Simulation summary

With DFT-HSE06, we obtain for Mg$_{4}$Sn$_{3}$GeAs$_{8}$ (space group P1, No. 1) a calculated bandgap of 1.36 eV.

Calculations on Pt2Mo-type MoNi$_{2}$ with DFT-PBEsol yield a minimum optical phonon frequency ω$_{min}$ at the Γ point (imaginary modes negative) of 160.6 1/cm.

Calculations on niobium gallium carbide (space group R$\bar{3}$m, No. 166) with DFT-PBEsol yield a resistivity–mean free path product in the basal plane of 11.72 10⁻¹⁶ Ω m², an out-of-plane (c-axis) ρλ product of 12.03 10⁻¹⁶ Ω m² and a total energy with respect to the R3m structure of 76.24 meV atom⁻¹.

Calculations on AgSbTe (space group C2/c, No. 15) with DFT-HSE06 yield a calculated direct band gap of 0.855 eV.

Calculations on ScLaZnIn (space group F-43m) with DFT-HSE06 yield a calculated bandgap of 0.00 eV.

With DFT-r2SCAN, we obtain for RbZnSb (space group P$\bar{6}$m2, No. 187) a directionally averaged hole effective mass (harmonic mean) of 0.140 m_e.

With DFT-PBEsol, we obtain for Rb$_{3}$KBr$_{4}$F$_{4}$ (space group Amm2, No. 38) a static ε$_{r}$ of 9.0.

With HSE12s, we obtain for Ga$_{3}$P$_{2}$As (space group Imm2, No. 44) a calculated bandgap of 2.11 eV.

Calculations on NbCd$_{2}$ (space group P6/mmm, No. 191) with DFT-HSE06 yield a minimum optical phonon frequency ω$_{min}$ at the Γ point (imaginary modes negative) of 42.43 1/cm.

Calculations on Cs2Cd2SSe2 (space group C2/m) (+2% biaxial strain in the (100) plane, other dimensions held) with GW (G0W0@r²SCAN) yield a calculated direct band gap of 2.637 eV.

With DFT-r2SCAN, we obtain for ordered Mg$_{0.5}$Cd$_{0.5}$O (space group R$\bar{3}$m, No. 166) a polycrystalline shear modulus in the Voigt-Reuss-Hill approximation of 77.62 GPa, a VRH Young's modulus of 199.7 GPa, a single-crystal elastic constant C11 of 259.6 GPa, a single-crystal elastic constant C12 of 96.86 GPa and a single-crystal elastic constant C13 of 98.55 GPa.

Calculations on CoCu$_{3}$Al$_{2}$ (space group Cmmm, No. 65) with DFT-PBEsol yield a minimum optical phonon frequency ω$_{min}$ at the Γ point (imaginary modes negative) of 147.8 1/cm.

Calculations on Sb$_{2}$AlP$_{2}$As (space group P$\bar{3}$m1, No. 164) with DFT-HSE06 yield a cell volume per atom of 20.5 Å³/atom.

With MS1, we obtain for CaCuF$_{6}$ (space group R$\bar{3}$, No. 148) (+1.6% biaxial strain in the (0001) plane) a DOS spin polarization near E$_{F}$ of 100 % and a largest local spin magnetic moment μ$_{spin}$ of 0.651 Bohr magnetons.

Calculations on Sr$_{4}$Cd$_{4}$SiGe$_{3}$ (space group I4mm, No. 107) with DFT-r2SCAN yield a cell volume per atom of 26.2 Å³/atom.

With DFT-r2SCAN, we obtain for CaPtSiGe$_{2}$ (space group I4mm, No. 107) (+2.4% biaxial strain in the (110) plane) a density of states within about 0.2 eV of the Fermi energy of 0.311 states/eV per atom, an energy relative to the unstrained structure of 8.976 meV atom⁻¹ and an average in-plane stress (tensile positive) of 3.177 GPa.